Computed values

According to rev-vdW-DF2 on r2SCAN+rVV10 geometries, the reaction B-N + NH3 → B-NH2 + H-N of one molecule with one B-N bond in amorphous SiBCN network in which 8% of the atoms are hydrogen (simulation cell Si28B24N54C8H10) (scission of a representative 1.44 Å B–N bond, attacked B attached to 2 N and 1 C, leaving-group N to 2 B and 1 Si at 98° and 129° relative to the scissile bond) (remark: the same calculation in r2SCAN+rVV10 missed its lab check on reaction energies; the glass is a bond-switching model; this glass's gap and easiest reactions may be those of defects; the attacked bond doesn't fully break) has a reaction energy relative to the gas-phase molecule and the pristine glass (negative = exothermic) of -0.36 eV.
At the DD-PBE0 on HSE06 geometries level, V(Ge) in zinc-blende Si0.5Ge0.5 (an ordered alloy, charge -1, spin 1/2, about Cs symmetry, nucleus: Si with 3 Ge at 2.42 to 2.47 Å, 3.33 Å from the atom with the most spin) (remark: a lower, rearranged state exists; the state is in doubt; the ground state is unsure; the isotropic part lacks core polarization) shows a ²⁹Si isotropic hyperfine coupling constant of -325 MHz and a ²⁹Si anisotropic HFCC A_aniso (A∥ = A_iso + 2A_aniso) of -16.5 MHz.